- GaIrSi (#13), 2:2 superlattice: r2SCAN heat of formation -0.52 eV/atom
- Pt2Pd2Fe3Co3 (Pmn21), 2 + 2 superlattice: HSE06 N(E) within ~0.4 eV of E$_{F}$ 0.366 states/eV per atom, spin polarization near the Fermi level -34.64 %, max. atomic spin moment m$_{s}$ 3.438 μB
- ZrRb$_{2}$Br$_{6}$ (#225): r2SCAN (remark: doubtful) directional harmonic mean hole mass ⟨1/m$_{h}$*⟩⁻¹ 1.233 m_e
- Sn$_{4}$GaAlY$_{4}$ (#47), 1:1 superlattice: r²SCAN+D3(BJ) theoretical bandgap energy 0.00 eV
- Al$_{2}$S$_{2}$Te (#109): r2SCAN directional harmonic mean hole mass ⟨1/m$_{h}$*⟩⁻¹ 1.757 m_e, median photon energy hν for optical transitions 6.305 eV
- Hf6FeSe2 (P-62m): SCAN+rVV10 volume 18.1 Å³/atom
- ZrSeHI, nanosheet: rev-vdW-DF2 (remark: doubtful) E$_{vac}$ − E$_{VBM}$ 4.68 eV
- Hf3Ru2Ir (P4/mmm): r²SCAN+rVV10 theoretical bandgap energy 0.00 eV